DFT results

Cu2InBSe4 (I-4) by r2SCAN -> Cu root mean square displacement (1D RMSD) at 0 K 0.053 Å, In root mean square displacement (1D RMSD) at 0 K 0.040 Å, B root mean square displacement (1D RMSD) at 0 K 0.061 Å, Se root mean square displacement (1D RMSD) at 0 K 0.041 Å
K4P2O6·4H2O (Cc) by r2SCAN -> K root mean square displacement (1D RMSD) at 0 K 0.065 Å, H root mean square displacement (1D RMSD) at 0 K 0.134 Å, P root mean square displacement (1D RMSD) at 0 K 0.048 Å, O root mean square displacement (1D RMSD) at 0 K 0.074 Å
BS2 (P2_1/c) by r²SCAN+rVV10 -> B root mean square displacement (1D RMSD) at 0 K 0.065 Å, S root mean square displacement (1D RMSD) at 0 K 0.062 Å
YAlSe3 (Pm) by r²SCAN+rVV10 -> Y root mean square displacement (1D RMSD) at 0 K 0.043 Å, Al root mean square displacement (1D RMSD) at 0 K 0.053 Å, Se root mean square displacement (1D RMSD) at 0 K 0.046 Å
EuCdB5O10 (P2_1/c) by r2SCAN -> Eu root mean square displacement (1D RMSD) at 0 K 0.033 Å, Cd root mean square displacement (1D RMSD) at 0 K 0.037 Å, B root mean square displacement (1D RMSD) at 0 K 0.050 Å, O root mean square displacement (1D RMSD) at 0 K 0.053 Å
TmNbO4 (C2/c) by r2SCAN -> Tm root mean square displacement (1D RMSD) at 0 K 0.030 Å, Nb root mean square displacement (1D RMSD) at 0 K 0.032 Å, O root mean square displacement (1D RMSD) at 0 K 0.055 Å
Ba6TeS5 (C2/m) by r²SCAN+rVV10 -> Ba root mean square displacement (1D RMSD) at 0 K 0.040 Å, Te root mean square displacement (1D RMSD) at 0 K 0.040 Å, S root mean square displacement (1D RMSD) at 0 K 0.058 Å
Ba4GaTaO8 (Cmmm) by r2SCAN -> Ba root mean square displacement (1D RMSD) at 0 K 0.035 Å, Ga root mean square displacement (1D RMSD) at 0 K 0.038 Å, Ta root mean square displacement (1D RMSD) at 0 K 0.027 Å, O root mean square displacement (1D RMSD) at 0 K 0.059 Å
ε-Fe2N (P-31m) by r2SCAN -> Fe root mean square displacement (1D RMSD) at 0 K 0.042 Å, N root mean square displacement (1D RMSD) at 0 K 0.054 Å
BaIn2Te4 (P4/nbm) by r²SCAN+rVV10 -> Ba root mean square displacement (1D RMSD) at 0 K 0.045 Å, In root mean square displacement (1D RMSD) at 0 K 0.043 Å, Te root mean square displacement (1D RMSD) at 0 K 0.043 Å
B19 WIr (Pmma) by r2SCAN -> W root mean square displacement (1D RMSD) at 0 K 0.026 Å, Ir root mean square displacement (1D RMSD) at 0 K 0.025 Å
BaZn(CN2)2 (Pbca) by r2SCAN -> Ba root mean square displacement (1D RMSD) at 0 K 0.040 Å, Zn root mean square displacement (1D RMSD) at 0 K 0.047 Å, C root mean square displacement (1D RMSD) at 0 K 0.060 Å, N root mean square displacement (1D RMSD) at 0 K 0.066 Å
Zr3Ti2Ga3 (P63/mcm) by r2SCAN -> Zr root mean square displacement (1D RMSD) at 0 K 0.037 Å, Ti root mean square displacement (1D RMSD) at 0 K 0.044 Å, Ga root mean square displacement (1D RMSD) at 0 K 0.041 Å
CsErSiS4 (P2_12_12_1) by r²SCAN+rVV10 -> Cs root mean square displacement (1D RMSD) at 0 K 0.051 Å, Er root mean square displacement (1D RMSD) at 0 K 0.036 Å, Si root mean square displacement (1D RMSD) at 0 K 0.048 Å, S root mean square displacement (1D RMSD) at 0 K 0.054 Å
Ba6O5F (C2/m) by r2SCAN -> Ba root mean square displacement (1D RMSD) at 0 K 0.038 Å, O root mean square displacement (1D RMSD) at 0 K 0.070 Å, F root mean square displacement (1D RMSD) at 0 K 0.071 Å
LaSc3(BO3)4 (C2/c) by r2SCAN -> La root mean square displacement (1D RMSD) at 0 K 0.037 Å, Sc root mean square displacement (1D RMSD) at 0 K 0.041 Å, B root mean square displacement (1D RMSD) at 0 K 0.052 Å, O root mean square displacement (1D RMSD) at 0 K 0.059 Å
Y2Si2O7 (Pnma) by r2SCAN -> Y root mean square displacement (1D RMSD) at 0 K 0.035 Å, Si root mean square displacement (1D RMSD) at 0 K 0.040 Å, O root mean square displacement (1D RMSD) at 0 K 0.056 Å
FeTi2O5 (Cmcm) by r²SCAN+U -> Fe root mean square displacement (1D RMSD) at 0 K 0.043 Å, Ti root mean square displacement (1D RMSD) at 0 K 0.039 Å, O root mean square displacement (1D RMSD) at 0 K 0.057 Å
MgGaSb (Pnma) by r2SCAN -> Mg root mean square displacement (1D RMSD) at 0 K 0.069 Å, Ga root mean square displacement (1D RMSD) at 0 K 0.059 Å, Sb root mean square displacement (1D RMSD) at 0 K 0.045 Å
scheelite-type NaTcO4 (I41/a) by r2SCAN -> Na root mean square displacement (1D RMSD) at 0 K 0.076 Å, Tc root mean square displacement (1D RMSD) at 0 K 0.041 Å, O root mean square displacement (1D RMSD) at 0 K 0.067 Å
Ba4Ir3NbO12 (R-3m) by r2SCAN -> Ba root mean square displacement (1D RMSD) at 0 K 0.037 Å, Ir root mean square displacement (1D RMSD) at 0 K 0.025 Å, Nb root mean square displacement (1D RMSD) at 0 K 0.030 Å, O root mean square displacement (1D RMSD) at 0 K 0.057 Å
Be2Ge2AsP3 (C2) by r2SCAN -> Be root mean square displacement (1D RMSD) at 0 K 0.066 Å, Ge root mean square displacement (1D RMSD) at 0 K 0.039 Å, As root mean square displacement (1D RMSD) at 0 K 0.039 Å, P root mean square displacement (1D RMSD) at 0 K 0.046 Å
Mg3MnTe4 (Pmn21) by r²SCAN+rVV10 -> Mg root mean square displacement (1D RMSD) at 0 K 0.064 Å, Mn root mean square displacement (1D RMSD) at 0 K 0.054 Å, Te root mean square displacement (1D RMSD) at 0 K 0.045 Å
Fe2TaTe3 (P2_1/m) by r²SCAN+rVV10 -> Fe root mean square displacement (1D RMSD) at 0 K 0.044 Å, Ta root mean square displacement (1D RMSD) at 0 K 0.033 Å, Te root mean square displacement (1D RMSD) at 0 K 0.037 Å